Computed values

* the aqueous cleavage of the Ti-N bond of Ti(OOH)(OH)2-NHTi(OH)3 (a cluster model of titanium nitride in peroxide) by HF with H3O⁺, 3 further explicit waters, etchant at 1 mol/L, its parts already together, a path on which the metal first binds the new group: PBE0-D3(BJ)/SMD//B3LYP-D4 (remark: this method missed its lab check; rough, as its top isn't a saddle; the metal has fewer neighbors than in many solids, so may react far more easily than its film; the metal may hold too few waters; ωB97M-V's barriers on metals are below measured ones; forms with a further bridge, which can be much lower, were left out) Gibbs free energy of activation ΔG‡ at 25 °C for the greatest climb from the reactants or any previously reached minimum 23.2 kJ mol⁻¹, log10 of the reaction rate per bond in 1/s from the Eyring equation at 25 °C with the preassociated etchant complex at 1 M 8.7
* OH⁻-induced Si–Si cleavage of SiH2(OH)-SiF3 in water (cluster model for Si), 3 further explicit waters, etchant at 1 mol/L, an alternative to the lowest path found, direct path with no adduct: LC-ωPBE-D3(BJ)/SMD//B3LYP-D4 (remark: this method missed its lab check) Gibbs free energy of activation ΔG‡ at 25 °C for the greatest climb from the reactants or any previously reached minimum 54.2 kJ mol⁻¹
* the aqueous cleavage of the Si-N bond of Si(OH)2F-NHSiH3 (a cluster model of silicon nitride) by HF with H3O⁺, 3 further explicit waters, etchant at 1 mol/L, its parts already together, associative path: PBE0-D3(BJ)/SMD//B3LYP-D4 (remark: this method missed its lab check; ωB97M-V's Si-N barriers are far below those from measured etch rates) Gibbs free energy of activation ΔG‡ at 25 °C for the greatest climb from the reactants or any previously reached minimum 41.4 kJ mol⁻¹, log10 of the reaction rate per bond in 1/s from the Eyring equation at 25 °C with the preassociated etchant complex at 1 M 5.5
* Si-O bond-breaking step in wet etching of borosilicate glass (cluster model SiF3-OB(OH)3⁻) by aqueous HF2⁻, 3 further explicit waters, etchant at 1 mol/L, associative path: ωB97M-V/C-PCM//B3LYP-D4 (remark: this method missed its lab check; continuum solvation is poor at so high a charge) Gibbs free energy of activation ΔG‡ at 25 °C for the greatest climb from the reactants or any previously reached minimum 37.4 kJ mol⁻¹, log10 of the Eyring rate constant per bond (s⁻¹) at 25 °C and 1 M etchant 6.2
* Si–H bond scission by HCl(aq) in the Si(SiH3)3–H cluster model of Si, 3 further explicit waters, etchant at 1 mol/L, its parts already together, direct path with no adduct: PBE0-D3(BJ)/SMD//B3LYP-D4 (remark: this method missed its lab check) Gibbs free energy of activation ΔG‡ at 25 °C for the greatest climb from the reactants or any previously reached minimum 97.3 kJ mol⁻¹, log10 of the reaction rate per bond in 1/s from the Eyring equation at 25 °C with the preassociated etchant complex at 1 M -4.3
* the aqueous cleavage of the B-O bond of B(OH)2-OSi(OH)3 (a cluster model of borosilicate glass) by HF with H3O⁺, 3 further explicit waters, etchant at 1 mol/L, its parts already together, an alternative to the lowest path found, associative path: PBE0-D3(BJ)/SMD//B3LYP-D4 (remark: this method missed its lab check) Gibbs free energy of activation ΔG‡ at 25 °C for the greatest climb from the reactants or any previously reached minimum 45.9 kJ mol⁻¹
* aqueous cleavage of the Si-H bond of Si(SiH3)(PH2)(OH)-H (a cluster model of silicon with phosphorus) by OH⁻, 3 further explicit waters, etchant at 1 mol/L, associative path: ωB97M-V/SMD//B3LYP-D4 (remark: this method missed its lab check) Gibbs free energy of activation ΔG‡ at 25 °C for the greatest climb from the reactants or any previously reached minimum 53.5 kJ mol⁻¹, log10 of the Eyring rate constant per bond (s⁻¹) at 25 °C and 1 M etchant 3.4, Eyring log(k_2/M⁻¹ s⁻¹) per bond at 25 °C and infinite dilution 6.3
* the aqueous cleavage of the Si-Sn bond of SiF3-SnH3 (a cluster model of SiGeSn) by HF2⁻, 3 further explicit waters, etchant at 1 mol/L, associative path: ωB97M-V/SMD//B3LYP-D4 (remark: this method missed its lab check; rough, as its top isn't a saddle) Gibbs free energy of activation ΔG‡ at 25 °C for the greatest climb from the reactants or any previously reached minimum 24.8 kJ mol⁻¹, log10 of the Eyring rate constant per bond (s⁻¹) at 25 °C and 1 M etchant 8.4, Eyring log(k_2/M⁻¹ s⁻¹) per bond at 25 °C and infinite dilution 8.4